PBEsol on HSE06 geometries predicts that a Tc atom occupying an Al lattice site (TcAl) in corundum (Al₂O₃) (charge +1, spin 3/2, about C3 symmetry, nucleus: Tc with 6 O at 1.96 to 2.00 Å, part of the defect and with the most spin) (remark: not checked against measurements) has a quadrupole coupling eQVzz/h of ⁹⁹Tc of -2.19 MHz.

DD-PBE0 on HSE06 geometries gives technetium at the gallium position in InGaZnO₄ [P2/m, No. 10] (Ga and Zn ordered in rows, charge 0, spin 2, about Cs symmetry, nucleus: Tc with 5 O at 2.00 to 2.20 Å, part of the defect and with the most spin) (remark: not checked against measurements) a quadrupole coupling eQVzz/h of ⁹⁹Tc of 15.5 MHz.